HSE06 run on C54-Si2Ti, substitutional K on the Ti site, 6.25% K finished: density of states within about 0.4 eV of the Fermi level = 0.279 states/eV per atom
BLYP run on Al3PtTi2 [P6_3/mmc, No. 194] finished: density of states within about 0.4 eV of the Fermi level = 0.986 states/eV per atom, spin polarisation near the Fermi level = -3.05 %, largest spin moment on one atom = 0.242 μB
HSE12s run on Si2GeSn [Pmm2], neutral Sn-on-Si antisite (site 2 of 4), 32-atom cell finished: density of states within about 0.4 eV of the Fermi level = 0.059 states/eV per atom
PBEsol run on CrN6Ti3Zr2 [P-1, No. 2] finished: density of states within about 0.4 eV of the Fermi level = 0.410 states/eV per atom, spin polarisation near the Fermi level = -1.73 %, largest spin moment on one atom = 1.763 μB
LDA run on Ba2Pd4Sb3Sc [P-4m2, No. 115], substitutional Bi on the Sb site (5-fold site), 16.7% Bi finished: density of states within about 0.4 eV of the Fermi level = 0.572 states/eV per atom
vdW-DF-C09 run on Ag3In2Sb2 [P-1] (remark: doubtful: the cells may differ in a second way, such as a distortion that only some of them made, so their differences needn't come from the stated change) finished: density of states within about 0.4 eV of the Fermi level = 0.349 states/eV per atom
SG4 run on Ca4GaSb [P4/mmm, No. 123], neutral missing Ca atom, 24-atom cell finished: density of states within about 0.4 eV of the Fermi level = 0.590 states/eV per atom
vdW-DF-C09 run on Ir3O8W [Immm, No. 71] finished: density of states within about 0.4 eV of the Fermi level = 0.442 states/eV per atom